Computed values

C11b Ti$_{2}$Pd, (101) slab, 14.7 Å thick film
functional: DFT-r2SCAN
average nearest-neighbor distance: 2.683 angstrom
slab thickness d between the centres of the outermost atoms: 13.50 angstrom
smallest interatomic separation: 2.651 angstrom

YbCuBi [P6$_{3}$mc], (10$\bar{1}$0) slab, 4.0 Å thick film
functional: DFT-PBEsol
remark: doubtful
DOS within ~0.2 eV of E$_{F}$: 2.881 states/eV per atom

AgCd$_{2}$AlTe$_{4}$ [I$\bar{4}$2m], Sb$_{\mathrm{Te}}$, substitution level 1/16
functional: DFT-r2SCAN
energy of substitution: 1.64 eV

Cu$_{3}$ScAl$_{2}$SiSe$_{8}$ [P$\bar{4}$]
functional: PET-OMat-S (machine-learned potential)
atomic volume: 23.5 Å^3/atom